| crystal | symmetry | functional | result |
|---|---|---|---|
| Bi11Co2O20 | P1 | r2SCAN+U shifted to the HSE06 gap | calculated onset–gap separation (E_onset − E_gap) 0.10 eV; direct absorption edge (α = 10 μm⁻¹) 3.26 eV; direct absorption coefficient at 589 nm 0.00 per μm; limiting efficiency of a 0.5-micrometre-thick solar cell based on the direct absorption spectrum 15.8 % |
| Ba7Fe6S14 | C2/c | r2SCAN+rVV10 | bulk modulus divided by modulus of rigidity 2.49; longitudinal sound velocity v_L 4.00 km s⁻¹; shear wave velocity 2.05 km s⁻¹; Debye velocity 2.29 km s⁻¹; Debye temperature (Θ_D) 233 K; lower limit of lattice thermal conductivity 0.52 W/(m K) |